First-principles data

optB86b-vdW gives CuAl3 [I4/mmm, tetragonal] a mean density of states in a window of roughly ±0.4 eV centred on E_F of 0.367 states/eV per atom.

HSE06 predicts that Zr_Y in LaYRu2Si2 [P4mm, tetragonal] (substituted fraction x = 1/4) has a mean density of states in a window of roughly ±0.4 eV centred on E_F of 0.469 states/eV per atom.

EAM (force field) predicts that Pt5Pd3 [P4/mmm, tetragonal] has a G_H of 63.43 GPa, a VRH Young's modulus of 176.5 GPa, a C11 of 373.1 GPa, a C12 of 205.8 GPa, a C13 of 241.2 GPa and a C33 of 318.3 GPa.

HSE06 predicts that the (110) surface of Nb8Ni [I4/mmm] (20.3 Å film) has a mean density of states in a window of roughly ±0.2 eV centred on E_F of 0.839 states/eV per atom.

HSE06 gives neutral V_Al (site 4 of 5) in Sr2Al7Si [P-4m2, tetragonal] (40-atom supercell) a mean density of states in a window of roughly ±0.4 eV centred on E_F of 0.258 states/eV per atom.

optB88-vdW gives a neutral C interstitial in Mg3Ni2Ga [Fd-3m] (24-atom cell) a mean density of states in a window of roughly ±0.4 eV centred on E_F of 0.430 states/eV per atom.

PBEsol predicts that Fe_Ti (6-fold site) in epsilon-TiO (substituted fraction x = 1/18) (remark: doubtful: the average over energy may be far from the value at the Fermi level itself, and can even change the other way) has a mean density of states in a window of roughly ±0.4 eV centred on E_F of 0.212 states/eV per atom.

WC gives L10 TiAl a mean density of states in a window of roughly ±0.4 eV centred on E_F of 0.913 states/eV per atom.

PBEsol predicts that CoPd2Ni5 [Immm] has a bulk modulus of 214 GPa.

PBEsol+DMFT predicts that Mg substituting for Mn in MnPd2Au [P4/mmm] (12.5% Mg) has a max. long-lived d moment (PM state) of 4.089 Bohr magnetons and a largest instantaneous d-shell magnetic moment of 4.168 Bohr magnetons.

rVV10 gives neutral Se_Ag (site 2 of 2) in Rb2Ag2ZrSe2Te2 [C2, monoclinic] (36-atom supercell) (remark: doubtful) a total spin magnetic moment of the cell of 0.475 Bohr magnetons and a largest local magnetic moment (spin contribution) of 0.056 Bohr magnetons.

r2SCAN predicts that Ga substituting for Zn in Cd3ZnS3Te [P3m1] (1 in 4) has a cell length a of 4.214 Å, a c of 13.73 Å, an average distance from the dopant site to its 4 nearest neighbors of 2.557 Å and a relative change in volume per atom of 1.081 %.